DFT results

At the r²SCAN level, YMn₁₀Fe₂ [C222₁, No. 20] shows an occupation n_4d per Y atom of 2.4, an occupied Y 4d band centre relative to E<sub>F</sub> of -2.20 eV, an occupation n_3d per Mn atom of 5.6, an occupied Mn 3d band centre relative to E<sub>F</sub> of -3.13 eV, an occupation n_3d per Fe atom of 6.8 and an occupied Fe 3d band centre relative to E<sub>F</sub> of -2.24 eV.
According to r²SCAN, Ca<sub>2</sub>Rh<sub>3</sub>Al<sub>9</sub> [C2/c] has a plasma energy ħω_p of 3.26 eV, an RMS Fermi velocity of 4.21 ×10⁵ m/s, a ρ<sub>0</sub> × λ of 21.1 ×10⁻¹⁶ Ω m², a minimum unscreened plasma frequency of 2.07 eV, a maximum plasma frequency of 3.83 eV and a ρλ along the most favorable axis of 16.2 ×10⁻¹⁶ Ω m².
At the r²SCAN level, RbSbBrF<sub>3</sub> [P-1] shows a C<sub>44</sub> of 7.9 GPa, a C<sub>55</sub> of 10.2 GPa, a C<sub>66</sub> of 10.8 GPa, a C<sub>14</sub> of 0.2 GPa, a C<sub>15</sub> of -4.8 GPa and a C<sub>16</sub> of -0.8 GPa.
At the r²SCAN+rVV10 level, SbPO<sub>2</sub>F<sub>6</sub> [P-1] shows a bulk modulus K of 16 GPa.
According to r²SCAN, Ta<sub>2</sub>ZnC [P6<sub>3</sub>/mmc] has an imaginary dielectric function ε<sub>2</sub> (interband only) at 3 eV of 13 and an imaginary dielectric function ε<sub>2</sub> (interband only) at 5 eV of 8.0.
At the r²SCAN level, KHg [P-1] shows a DOS at the Fermi level of 0.36 per eV per atom.
According to r²SCAN+rVV10, SrMgSb2 [P4/nmm] has a reflectivity at 450 nm of 34 %, a reflectivity at 550 nm of 23 %, a reflectivity at 633 nm of 20 % and a reflectivity at 650 nm of 21 %.
At the r²SCAN+rVV10 level, C<sub>15</sub>H<sub>9</sub>BrN<sub>2</sub>O [P-1] shows an occupation n_2p per C atom of 2.7, an occupied C 2p band centre relative to the VBM of -4.82 eV, an occupation n_1s per H atom of 0.7, an occupied H 1s band centre relative to the VBM of -5.77 eV, an occupation n_2p per O atom of 4.6 and an occupied O 2p band centre relative to the VBM of -2.99 eV.
At the r²SCAN level, D03 Ta3W [Fm-3m] shows an imaginary dielectric function ε<sub>2</sub> (interband only) at 0.5 eV of 24, an imaginary dielectric function ε<sub>2</sub> (interband only) at 0.75 eV of 9.1, an imaginary dielectric function ε<sub>2</sub> (interband only) at 1 eV of 6.0, an imaginary dielectric function ε<sub>2</sub> (interband only) at 1.25 eV of 5.5, an imaginary dielectric function ε<sub>2</sub> (interband only) at 1.5 eV of 7.4 and an imaginary dielectric function ε<sub>2</sub> (interband only) at 2 eV of 12.
At the r²SCAN with spin–orbit coupling level, C<sub>26</sub>H<sub>10</sub>F<sub>2</sub>N<sub>4</sub>S<sub>2</sub> [P-1] shows a SOC-induced valence-band spin splitting of 0.00 meV, a valence-band spin-splitting coefficient α of 0.00 eV Å, a CB spin splitting of 0.00 meV and a spin-splitting strength α in the conduction band of 0.00 eV Å.
At the r²SCAN shifted to the HSE06 gap level, Sr<sub>2</sub>Zn<sub>2</sub>AsP<sub>2</sub> [C2/m] shows a calculated optical absorption onset relative to E<sub>g</sub> of 0.36 eV, a direct optical absorption onset E<sub>onset</sub> at 10 μm⁻¹ of 2.03 eV, an α<sub>dir</sub>(589 nm) of 11 per μm and a η<sub>max</sub> of an ideal 0.5 μm thick solar cell (direct transitions only) of 15.1 %.
According to r²SCAN, LaAu<sub>2</sub>Al<sub>3</sub> [C2/m] has a C<sub>46</sub> of -1.2 GPa.